Calculated properties

- ScSb3Se4TeS (space group No. 6): DFT (LDA) mixing energy relative to ScSb3Se4Te2 and ScSb3Se4S2 in the Pm structure 21.85 meV/atom